{"compound": "HfNbN", "space_group": "P4/nmm", "method": "DFT-r2SCAN", "interband ε_2 at 3 eV": 9.3, "interband ε_2 at 5 eV": 11}
{"compound": "RuPd₃As₂", "space_group": "Ibam", "method": "DFT-r2SCAN", "interband ε_2 at 0.5 eV": 31, "interband ε_2 at 0.75 eV": 25, "interband ε_2 at 1 eV": 27, "interband ε_2 at 1.25 eV": 28, "interband ε_2 at 1.5 eV": 32, "interband ε_2 at 2 eV": 22}